Computed values

ordered PtS1.6Se0.4 (space group P-3m1)
functional: TASK
calculated smallest direct gap: 1.179 eV

Hf2 Pt2 Se5 Te3 (space group Pm)
functional: r2SCAN+rVV10
density of states within about 0.4 eV of the Fermi level: 0.220 states/eV per atom

URhIn (space group P-62m), +0.5% biaxial strain in the (0001) plane
functional: DFT-HSE06
density of states within about 0.2 eV of the Fermi level: 0.641 states/eV per atom
spin polarisation near the Fermi level: 10.37 %
largest spin moment on one atom: 2.073 μB

Co1 Nb1 Pt2 (space group P4/mmm)
functional: SevenNet-0 (machine-learned potential)
energy of formation: -0.51 eV per atom

Al6 As3 Ga1 Sb4 (space group R3m)
functional: PET-MAD-S 1.6 (machine-learned potential)
volume: 26.5 Å³ per atom

L12 TaCo3, +1.5% axial strain in the [111] direction
functional: PET-OMAD-S (machine-learned potential)
energy relative to the unstrained cell: 3.822 meV/atom
uniaxial stress, positive in tension: 6.974 GPa

O12 Rh1 Ru1 Sr8 (space group R-3)
functional: DFT-r2SCAN
density: 5.570 g/cm³
mean distance to the nearest neighbour: 2.226 Å
lattice constant a: 9.743 Å
lattice constant c: 11.93 Å
mean distance from the Rh site to its 6 nearest neighbours: 2.111 Å

Co4 Cu5 Ni1 (space group P2/m), +1.6% axial strain in the [100] direction
functional: EAM (force field)
energy relative to the unstrained cell: 1.430 meV/atom
uniaxial stress, positive in tension: 2.416 GPa

As1 C2 Hf4 Mg1 (space group P-6m2), +1.6% axial strain along [0001] at fixed cross-section
functional: DFT-r2SCAN
density of states within about 0.2 eV of the Fermi level: 0.507 states/eV per atom
energy relative to the unstrained cell: 2.907 meV/atom
uniaxial stress, positive in tension: 3.363 GPa

C1 Ge2 Mn2 Zr2 (space group I4/mmm)
functional: PBEsol+DMFT
calculated band gap: 0.00 eV

MnAl (space group P4/mmm), spins up-up-down
functional: DFT-PBEsol
density of states within about 0.4 eV of the Fermi level: 0.760 states/eV per atom
spin polarisation near the Fermi level: 2.09 %
largest spin moment on one atom: 2.535 μB
energy relative to the parallel start: 105.7 meV per Mn atom
expt.: MnAl (τ, P4/mmm): ordered moment 1.94 μB (for Mn)

MnCo3 (space group P-6m2)
functional: DFT-PBEsol
remark: doubtful
density of states within about 0.2 eV of the Fermi level: 1.396 states/eV per atom
mean Fermi velocity: 2.655 10⁵ m/s
spin polarisation near the Fermi level: 7.08 %
shear modulus (Hill average): 135.0 GPa
Young's modulus (Hill average): 341.1 GPa
elastic constant C11: 429.3 GPa